First-principles data

GaVS4 [Cmcm], -0.8% biaxial strain in the (001) plane by GGA-PBEsol => first-shell V bond distance (max.) 2.213 angstrom, relative change in the (001) interplanar spacing 0.383 %